Calculated properties

Calculations on the etch step (*O)3SiCl + HF(g) + H2O(g) → (*O)3SiF + HCl(g) + H2O(g) (HF replacing Cl, with H2O as the proton's relay) on hydroxylated α-cristobalite SiO$_2$(101) (4.9 OH/nm², single silanols) (1.63 nm² cell) with transition-state theory on HSE06-D3(BJ)//r2SCAN+rVV10 with a ωB97M-V cluster correction (remark: r2SCAN+rVV10 missed its lab check on barriers) yield a log10 of the rate constant in s⁻¹ for passage from the adsorbed state through the TS at 25 °C of -7.4, a log10 of the rate constant in s⁻¹ for passage from the adsorbed state through the TS at 250 °C of 1.0 and a log10 of the rate constant in s⁻¹ for passage from the adsorbed state through the TS at 600 °C of 5.4.

Calculations on cleavage through a sheet of Al on Si sites in the (111) plane of CoSi2 in Fm-3m (fluorite-type structure, 2.05 Al per nm² or 1 per 4 primitive cells of the plane, neutral cell, cut between atomic planes 1.53 Å apart, with Si outermost on both sides) with r2SCAN+rVV10 on r2SCAN geometries (remark: not checked against measurements) yield a change in rigid work of separation per Al atom relative to the pure crystal of 0.09 eV, a critical stress σ$_c$ for rigid cleavage, estimated at the r²SCAN peak-stress opening of 30.8 GPa and a relative change in maximum cleavage stress with respect to the pristine crystal, estimated at the separation where the r²SCAN traction peaks of -3.3 %.

Calculations on Al at the coincidence interface between Mo(110) and bilayer graphene (one solute atom per 1.12 nm², matched at 16:22 surface cells, rotated by 6.2°, graphene strained by -0.1% and -2.6%) with r2SCAN+rVV10 (remark: not checked against measurements; an idealized interface, with no sites tried inside the graphene) yield an E$_{seg}$ at the most favorable segregation site, relative to a substitutional site in bulk Mo (negative if bound) of -0.69 eV.

With r2SCAN meta-GGA, we obtain for a Zn atom (bonded to 4 O; to 5 O without the defect; 2.59 Å from the defect) at an O vacancy holding one H (charge -1; as H on metal; the missing O was bonded to 1 In, 1 Ga and 2 Zn; nearest metals Ga at 1.9 Å, Zn at 2.1 Å, In at 2.4 Å, Zn at 2.6 Å and In at 3.3 Å) in amorphous multicomponent oxide with In, Ga and Zn cations in a mole ratio of 1:1:4 (remark: not checked against measurements; a learned potential made the glass; it may ionize in a larger cell; metals trap two of the electrons, and in HSE06 such forms are almost never as stable as charge +1; without the cell's charged background, about 0.2 eV higher per unit of positive charge; with the core hole its sign may differ) a Zn 1s binding energy shift in the initial-state approximation, relative to the Zn mean in the pristine film of 0.04 eV and a defect-induced initial-state shift in the Zn 1s binding energy of the same atom of -0.12 eV.

With r2SCAN ΔSCF on r2SCAN+rVV10 geometries, we obtain for a C atom (bonded to N and 3 C; C-N 1.47 Å, C-C 1.53 Å) of intact adsorbed SiH2(NHtBu)2 on amorphous InGaZnO$_4$ with a surface OH density of 6.9 nm⁻² (coverage 0.43 per nm²) (remark: not checked against measurements; one small patch, and a learned potential made the glass; the surface is metastable, as it has a lower form; a bond of the surface opens) a core-level C 1s binding-energy shift (relative to C bonded to N and 3 C in gaseous SiH2(NHtBu)2) of -0.90 eV, an initial-state part of the C 1s shift (relative to C bonded to N and 3 C in gaseous SiH2(NHtBu)2) of -0.17 eV and a final-state (screening) part of the C 1s shift (relative to C bonded to N and 3 C in gaseous SiH2(NHtBu)2) of -0.73 eV.

With HISS, we obtain for F interstitial in an amorphous Ga-Zn mixed oxide (Ga:Zn = 2:1 by moles of metal) (mean over sites, Fermi level at the conduction band minimum, against ½F2) (remark: a learned potential made the glass; not checked against measurements) an energy of formation for charge state -1 of -4.18 eV.

Calculations on dissociative electron capture by Co(CF$_3$)(CO)$_4$ in the gas phase giving Co(CO)$_4$ + CF$_3$⁻ with B2GP-PLYP-D3(BJ)//ωB97X-D3(BJ) (remark: not checked against measurements; the double hybrid and the other functionals disagree; spin-contaminated) yield a thermochemical threshold at 0 K of 1.36 eV.

With r2SCAN+rVV10, we obtain for a free-standing (001) slab of polar orthorhombic (Pca21) ZrO$_2$ with 2 cation layers (polar axis c, with 2 H2O taken up on each face per 27 Å² cell) (remark: not checked against measurements; it may have no barrier to the lower form; sensitive to the arrangement of H; only metastable; the k-mesh can miss a band edge) an ionization potential of the positively poled surface of 5.60 eV, an ionization energy (IE) at the face with negative polarization charge of 5.86 eV, an electron affinity (EA) on the face with positive polarisation charge of 1.16 eV, an electron affinity of the negative polar surface of 1.42 eV and a calculated band-gap energy (counting any surface states) of 4.44 eV.

With r2SCAN molecular dynamics, we obtain for the recoil ejection of O from the surface of initially clean Cu(111) with 1.5 O atoms added per nm² (kick along the outward normal to the O atom, which has 3 O-Cu bonds to the surface and is outermost, 0.66 nm² cell at 0 K) (remark: this method missed its lab check on differences between elements' cohesive energies; may be off, as the trajectory didn't conserve energy well) an energy threshold for recoil-induced ejection (E$_{thr}$) of 4.89 eV and a threshold recoil energy normalized to the frozen-atom removal energy of 1.04.

Calculations on the fluorine–zirconium complex (FO–ZrHf) in monoclinic HfO$_2$ (charge 0, spin 1/2, on the O site with 3 Hf at a mean 2.08 Å, about C1 symmetry) with PBEsol on HSE06 geometries yield a total spin population on the F atoms of 0.04 electrons, a total spin population on the Hf atoms of 0.27 electrons, a total spin population on the O atoms of 0.29 electrons and a total spin population on the Zr atoms of 0.40 electrons.

With DFT-LDA, we obtain for Lu-doped polar orthorhombic ZrO$_2$ (Pca2₁) with Lu on 6.25% of cation sites and charge-compensating vacancies on 1.56% of O sites ((111) film at 0% biaxial strain, one quasi-random Zr30Lu2O63 cell, lowest unconstrained path found for polarization reversal in 32 formula units) (remark: not checked against measurements) a ferroelectric switching barrier of 23.6 meV per formula unit.

Calculations on an In atom (bonded to 5 O and 1 H; to 6 O without the defect; 2.26 Å from the defect) at an O vacancy holding one H (charge +1; as H on metal; the missing O was bonded to 4 In; nearest metals In at 1.9 Å, In at 2.3 Å, In at 2.6 Å, In at 2.8 Å and In at 3.3 Å) in amorphous In-Ga-O with In:Ga = 3:1 with r2SCAN meta-GGA (remark: not checked against measurements; a learned potential made the glass; without the cell's charged background, about 0.2 eV higher per unit of positive charge; with the core hole its sign may differ) yield an In 1s binding energy shift in the initial-state approximation, relative to the In mean in the pristine film of -0.29 eV and a defect-induced initial-state shift in the In 1s binding energy of the same atom of 0.29 eV.